{"compound": "amorphous phase of In-Ga-Zn-O with 1:4:1 cation stoichiometry", "system": "In atom (with a share of the trapped electrons; neighbours O at 2.20, 2.22, 2.26, 2.30 and 2.43 Å; nearest metal Ga at 2.76 Å; 2.92 Å from the defect) at interstitial H (charge -1; as a hydroxyl; nearest metals Ga at 2.4 Å, Zn at 2.4 Å, Ga at 2.5 Å, Ga at 2.5 Å and In at 2.8 Å)", "method": "LAK on r2SCAN geometries", "remark": "such values missed their lab check, which had only other elements; a learned potential made the glass; metals trap two of the electrons, and in HSE06 such forms are almost never as stable as charge +1", "quadrupole coupling C_Q of ¹¹⁵In [MHz]": -251, "field-gradient asymmetry η": 0.48}
{"compound": "GaN (P63mc) with Sn on 2.78% of the N sites (1.2×10²¹ cm⁻³)", "system": "periodic array of neutral dopants, at the undoped r2SCAN lattice, no spin-orbit coupling", "method": "HSE06 on r2SCAN geometries", "remark": "not checked against measurements", "calculated mean energy of the third-lowest majority-spin Sn p level in the gap (above the valence band edge) [eV]": 1.79, "calculated bottom of the third-lowest majority-spin Sn p level in the gap (above the valence band edge) [eV]": 1.71, "calculated top of the third-lowest majority-spin Sn p level in the gap (above the valence band edge) [eV]": 1.92, "filling of the third-lowest majority-spin Sn p level in the gap [%]": 100, "share on Sn of the third-lowest majority-spin Sn p level in the gap [%]": 35}
{"compound": "ferroelectric orthorhombic hafnia", "system": "Si substituting for Hf complexed with F substituting for O, charge 0, spin 1/2, on the O site with 3 Hf at a mean 2.10 Å, about C1 symmetry, nucleus: F with 2 Hf at 2.07 to 2.17 Å, part of the defect, 2.63 Å from the atom with the most spin", "method": "r2SCAN on HSE06 geometries", "remark": "this charge is never the stable one; the electron may be partly the host's own", "net spin on the atom (in its Voronoi cell) [electrons]": 0.039}
{"compound": "non-crystalline In-Zn oxide of metal composition In:Zn = 2:1", "system": "In atom (bonded to 5 O at 2.11 to 2.16 Å), melt-quench model no. 5, without defects", "method": "LAK on r2SCAN geometries", "remark": "such values missed their lab check, which had only other elements; a learned potential made the glass", "quadrupole coupling C_Q of ¹¹⁵In [MHz]": -178}
{"compound": "(101) surface of α-cristobalite SiO2 bearing 2.4 trimethylsiloxy and 2.4 OH groups per square nanometer", "system": "C atom (in C7H6O; bonded to H and 2 C; one of 5 alike) of reacted benzaldehyde (turned into C8H9O (with CH3 from the slab, on Si)), areal coverage of 0.61 per square nanometer", "method": "PBEsol ΔSCF on r2SCAN+rVV10 geometries", "remark": "not checked against measurements; one of several forms of this termination; other products may be lower", "core-level C 1s binding-energy shift (relative to C bonded to H and 2 C in gaseous benzaldehyde, a mean over 5 such atoms) [eV]": -1.67}
{"compound": "Si(111)–CH3", "system": "one impact of a neutral 50 eV Ar atom, θ_i = 0°, aimed at a spot 0.1 Å from the highest-lying Si atom, trajectory line 0.96 Å from H lying 2.3 Å above the top and 0.99 Å from H lying 2.3 Å above the top, T = 0 K, evaluated at the force maximum on the projectile", "method": "RPBE on r2SCAN geometries", "remark": "not checked against measurements; one trajectory, not a mean", "potential energy (relative to the slab at rest and the projectile far away) [eV]": 13.00}
{"compound": "tungsten carbide", "space_group": "#187", "system": "Cl in an interstitial position, Cl kicks out one C and occupies its site, Cl2 partial pressure of 1 bar, neglecting compound formation", "method": "r2SCAN+rVV10 on rescaled r2SCAN geometries", "remark": "not checked against measurements; the small cell strains the interstitial, raising its energy", "log10 of the solubility in Cl atoms per host atom (100 °C)": -118.8, "log10 of the solubility in Cl atoms per host atom (400 °C)": -67.9, "log10 of the solubility in Cl atoms per host atom (800 °C)": -44.2}
{"compound": "the reaction Al(CH3)2Cl* + RuCl2(CO)3* → Al(CH3)2Cl2* + RuCl(CO)3* on Al/Ru-terminated RuAl(110)", "method": "harmonic transition-state theory on optB88-vdW//rev-vdW-DF2", "remark": "the same calculation in rev-vdW-DF2 missed its lab check on barriers; a lower minimum lies just before the saddle; only an estimate, as no saddle converged; further bonds break past the saddle", "log10 of the forward rate constant in s⁻¹ (200 °C, per site at unit coverages)": 12.9, "log10 of the forward rate constant in s⁻¹ (300 °C, per site at unit coverages)": 12.7, "log10 of the forward rate constant in s⁻¹ (400 °C, per site at unit coverages)": 12.5}
{"compound": "0.25 ML O(hcp)/Ru(0001)-(2×2)", "system": "surface Ru atom (bonded to O and 9 Ru, and to S of the adsorbate; 1.1 Å below the adsorbate-free surface's top heavy atom; one of 3 alike) beside adsorbed atomic S, areal coverage of 0.99 per square nanometer", "method": "PBEsol ΔSCF on r2SCAN+rVV10 geometries", "core-level Ru 3d5/2 binding energy (from the Fermi level, calibrated to one measured line) [eV]": 280.19, "core-level Ru 3d5/2 binding-energy shift (relative to the substrate's own line) [eV]": 0.20}
{"compound": "ferroelectric Pca2_1 Hf0.5Zr0.5O2(111) film sandwiched between Ru(0001) electrodes under short-circuit conditions", "system": "6-cation-plane ordered-alloy film, hcp Ru electrodes strained to the film's in-plane lattice, abrupt monodomain model, P referenced to cubic fluorite, top electrode's interfacial plane replaced by W, polarization directed toward the top interface", "method": "r2SCAN+rVV10", "remark": "not checked against measurements; the film became distorted at an interface", "out-of-plane zero-field polarization of the structure in the film's middle (counted from cubic fluorite) [μC/cm²]": 26.3, "electric displacement field in the film's middle [μC/cm²]": 24.7, "out-of-plane strain in the film's middle (relative to the bulk at the same in-plane lattice) [%]": 0.2, "mean out-of-plane polar cation-anion offset in the bulk [Å]": 0.17}
{"compound": "non-crystalline Ga-Zn oxide of metal composition Ga:Zn = 2:1", "system": "Zn atom (bonded to 4 O; to 5 O without the defect; 3.17 Å from the defect) at interstitial H (charge +1; as a hydroxyl; nearest metals Zn at 2.4 Å, Ga at 2.4 Å, Ga at 2.5 Å, Zn at 2.6 Å and Ga at 2.7 Å)", "method": "HSE06 on r2SCAN geometries", "remark": "such values missed their lab check; a learned potential made the glass", "quadrupole coupling C_Q of ⁶⁷Zn [MHz]": 20.6}
{"compound": "wurtzite Al0.67Sc0.33N(0001) capacitor with short-circuited Pt(111) electrodes", "system": "8 cation planes thick, ordered alloy with zigzag chains of the rarer cation, fcc Pt strained to fit the film, single domain, with 1/3 O added for each outermost cation at its top interface, polarized away from the top interface, planes counted from the interface that the polarization points away from", "method": "r2SCAN+rVV10", "remark": "not checked against measurements; an interface reacted", "mean cation Bader charge in cation plane 1 [e]": 2.24, "mean cation Bader charge in cation plane 2 [e]": 2.23, "mean cation Bader charge in cation plane 3 [e]": 2.22, "mean cation Bader charge in cation plane 4 [e]": 2.23, "mean cation Bader charge in cation plane 5 [e]": 2.23, "mean cation Bader charge in cation plane 6 [e]": 2.23}
{"compound": "aqueous Ti-O scission with H2PO4⁻ as the etching species (Ti(OH)3-OTi(OH)3 cluster for TiO2)", "system": "3 additional explicit H₂O, etchant at 1 mol L⁻¹, path starting with binding of the new group at the metal center", "method": "ωB97M-V/C-PCM//B3LYP-D4", "remark": "this method missed its lab check; the metal has fewer neighbors than in many solids, so may react far more easily than its film; the metal may hold too few waters; ωB97M-V's barriers on metals are below measured ones; forms with a further bridge, which can be much lower, were left out", "Gibbs energy barrier at 25 °C (largest rise from the reactants or any minimum reached first, even off the path) [kJ/mol]": 59.6, "log10 of the Eyring rate per bond in s⁻¹ (25 °C, 1 mol/L of etchant)": 2.4}
{"compound": "BP:S (F-43m, [S] = 1.3×10²¹ cm⁻³, 3.12% of the P sublattice)", "system": "neutral dopants on a regular lattice, r2SCAN cell of the dopant-free crystal, SOC off", "method": "r²SCAN", "remark": "not checked against measurements", "Fermi level above the conduction band edge (undoped host with as many electrons in rigid bands) [eV]": 0.304, "density of states at the Fermi level (undoped host with as many electrons in rigid bands) [per eV per cm³]": 6.9e+21}
{"compound": "H-passivated Ge(001)-(2×1)", "system": "reaction Cl(g) + H* → HCl(g) (abstraction by a radical) at a surface Ge atom, surface cell area 2.56 nm²", "method": "r2SCAN+rVV10", "remark": "the path is probably at a poor site", "zero-point correction to the reaction energy (from the separated reactants to the separated products) [eV]": -0.02}
{"compound": "gaseous Pd(MeCp)(allyl)", "system": "name: (allyl)(methylcyclopentadienyl)palladium", "method": "PBE0-D3(BJ)//ωB97X-D3(BJ)", "remark": "not checked against measurements", "vertical ionization energy [eV]": 6.94, "adiabatic ionization energy [eV]": 6.60, "adiabatic electron affinity (the anion is rearranged) [eV]": 0.49, "anion vertical detachment energy (the anion is rearranged) [eV]": 1.04}
{"compound": "gas-phase ligand-exchange reaction SiF3CH3 + Al(CH3)3 → SiF2(CH3)2 + Al(CH3)2F", "method": "transition-state theory with Eckart tunneling on ωB97M-V//ωB97X-D3(BJ)", "remark": "not checked against measurements", "log10 of the reaction probability per collision (100 °C, high-pressure limit)": -12.9, "log10 of the reaction probability per collision (200 °C, high-pressure limit)": -11.5, "log10 of the reaction probability per collision (300 °C, high-pressure limit)": -10.5, "log10 of the reaction probability per collision (400 °C, high-pressure limit)": -9.8}
{"compound": "reaction dmap* → CH3N(CH3)CH2C(CH3)O* + H* on Al/Ni-terminated NiAl(110) precovered with 6.4 O per nm²", "system": "0.94 nm² cell, dmap: 1-dimethylamino-2-propoxide", "method": "harmonic transition-state theory on optB88-vdW//rev-vdW-DF2", "remark": "the same calculation in rev-vdW-DF2 missed its lab check on clean surfaces' barriers; the surface itself rearranges; the layer rearranges into a higher form than its reference, and a lower one may exist; the barrier may be too high, as the path starts above the reactants' lowest state; the search may have missed a lower arrangement of the layer", "log10 of the backward rate constant in s⁻¹ (300 °C, per site at unit coverages)": 8.7}
{"compound": "Bi3 Sb1 Te6", "space_group": "#166", "system": "W in an interstitial position, ordered alloy", "method": "HSE06", "remark": "a lower state may be missing; spin-orbit coupling matters here, and is left out; less sure for a partly filled d or f shell; a charge may not be stable; this method missed its lab check", "transition level above valence band (+3/+2) [eV]": 0.46, "transition level below conduction band (+3/+2) [eV]": 0.26, "transition level above valence band (+2/+1) [eV]": 0.64, "transition level below conduction band (+2/+1) [eV]": 0.08, "transition level above valence band (+1/0) [eV]": 0.71, "transition level below conduction band (+1/0) [eV]": 0.01}
{"compound": "a 5-atom Sb cluster on TiN(111), with a full layer of F in the places of the next N", "system": "lowest form found, unreacted with the surface", "method": "RPBE", "remark": "the same calculation in r2SCAN+rVV10 missed its lab check; an idealized termination", "binding energy per atom against free atoms (positive if bound) [eV]": 1.97, "energy to split into adsorbed clusters of 3 and 2 atoms [eV]": 2.05}
{"compound": "one Pb atom on free-standing pristine monolayer 1H-MoSe2", "method": "rev-vdW-DF2 on r2SCAN+rVV10 geometries", "remark": "the same calculation in r2SCAN+rVV10 missed its lab check", "binding energy (at its deepest site, against the free atom, positive if bound) [eV]": 1.08, "energy relative to the free atom (at the transition state for passing through) [eV]": 4.30}
{"compound": "baddeleyite (zirconium dioxide)", "system": "Ta substituting for Zr complexed with Cl substituting for O, charge +1, spin 1/2, on the O site with 3 Zr at a mean 2.09 Å, about C1 symmetry, nucleus: O with 1 Ta at 2.09 Å and 3 Zr at 2.17 to 2.26 Å, 2.09 Å from the atom with the most spin", "method": "PBEsol on HSE06 geometries", "isotropic ¹⁷O hyperfine coupling a [MHz]": -0.45, "axial ¹⁷O hyperfine coupling b (A∥ = a + 2b) [MHz]": -3.30, "quadrupole coupling eQVzz/h of ¹⁷O [MHz]": 1.14, "net spin on the atom (in its Voronoi cell) [electrons]": 0.031}
{"compound": "BiSbTe3", "space_group": "P2/m", "system": "Co on Bi's site, an ordered alloy", "method": "DD-RSH-CAM", "remark": "this charge state isn't settled", "distance from the Co atom to its nearest neighbour, Te (charge -1) [Å]": 2.84, "displacement of the Co atom from the lattice site (charge -1) [Å]": 0.08}
{"compound": "a-InGaZnO4 (6.9 OH/nm²)", "system": "band of the rock of CH3 bonded to C (mixed with the rock of CH2 bonded to C and N; the higher in wavenumber of 2 such; one mode per cell) at the reacting site before the step O-SiH2(NEt2)* + H2O → O-SiH2(OH)* + HNEt2 (earlier: SiH2(NEt2)2 binds at O-H and loses NEt2 as HNEt2), 1.2 nm² supercell", "method": "r2SCAN+rVV10", "remark": "such values missed their lab check in r2SCAN+rVV10; one small patch, and a learned potential made the glass", "harmonic wavenumber [cm-1]": 1131}
{"compound": "gaseous PtCl4", "system": "name: platinum tetrachloride", "method": "r2SCAN-D4//ωB97X-D3(BJ)", "remark": "not checked against measurements; this method's vertical and adiabatic electronic energies are in an impossible order, so at least one is poor", "vertical ionization energy [eV]": 10.18}
{"compound": "Zn substituting for Ir at the Σ5 (310)[001] symmetric tilt grain boundary in CsCl-type IrAl", "system": "substituting for Ir 2.1 Å from the boundary plane, one solute atom per 0.85 nm²", "method": "r²SCAN", "remark": "not checked against measurements", "segregation energy from a substitutional site in bulk IrAl (negative if bound) [eV]": -0.23}
{"compound": "SiHCl2 adsorbed on Co/Si-terminated CoSi(100) precovered with 3.4 CH2CHCH2 per nm²", "system": "1.17 nm² cell", "method": "rev-vdW-DF2", "remark": "the layer rearranges into a higher form than its reference, and a lower one may exist", "shortest bond from adsorbate Cl to surface Co [Å]": 2.43, "shortest bond from adsorbate Si to surface Co [Å]": 2.21, "shortest bond from adsorbate Si to surface Si [Å]": 2.61, "Cl-Si bond length within the adsorbate [Å]": 2.21, "Si-H bond length within the adsorbate [Å]": 1.50}
{"compound": "wurtzite zinc(II) oxide", "space_group": "#186", "system": "missing O atom complexed with Ag substituting for Zn, charge +2, spin 1/2, about Cs symmetry, nucleus: Zn with 4 O at 1.96 to 2.01 Å, 3.28 Å from the atom with the most spin, mean of 2 alike", "method": "r2SCAN on HSE06 geometries", "quadrupole coupling eQVzz/h of ⁶⁷Zn [MHz]": 6.44, "net spin on the atom (in its Voronoi cell) [electrons]": 0.004}
{"compound": "amorphous-phase LaAlO3", "system": "reaction La-O + H2 → La-H + H-O of one molecule with one La-O bond, at one 2.4 Å bond picked for a low transition state, with the attacked La bonded to 7 O, and the leaving O to 1 Al and 2 La at angles of 102° and 125° to the bond, with the molecule beside it, before it reacts", "method": "r2SCAN+rVV10", "remark": "a learned potential made the glass", "Bader charge of the attacked La [e]": 2.19, "Bader charge of the leaving O [e]": -1.49, "Bader charge of the molecule's attacking H [e]": -0.12, "Bader charge of the transferred H [e]": 0.08}
{"compound": "rhombohedral bismuth(III) selenide", "system": "Na substituting for Bi", "method": "HSE06", "distance from the Na atom to its nearest neighbour, Se (charge +2) [Å]": 2.83, "displacement of the Na atom from the lattice site (charge +2) [Å]": 0.43, "distance from the Na atom to its nearest neighbour, Se (charge -2) [Å]": 2.92, "displacement of the Na atom from the lattice site (charge -2) [Å]": 0.02}
{"compound": "β-Si3N4(0001) with 6.0 F and 6.0 NH per nm²", "system": "etch step (*N)SiF3 + H(g) → *N• + SiHF3(g) (H• breaking the last Si-N back bond, from the Si side; once the site has reacted with 2 HF), 1.50 nm² cell", "method": "HSE06-D3(BJ)//r2SCAN+rVV10 with a ωB97M-V cluster correction", "remark": "not checked against measurements", "adsorption energy before reaction (negative if bound) [eV]": 0.02, "reaction energy (from the separated reactants to the separated products) [eV]": 0.96, "reaction energy (from the separated reactants to the adsorbed products, before desorption) [eV]": 0.55, "desorption energy of the gaseous product [eV]": 0.41}
{"compound": "layered hexagonal AlN co-doped with 8.33 cat% Mg and 8.33 cat% Hf, held flat", "system": "wz (0001) in-plane lattice, ε_∥ = +3%, 1 SQS, Al40Mg4Hf4N48", "method": "LDA", "remark": "not checked against measurements", "energy relative to the wurtzite film [meV per formula unit]": 101.9}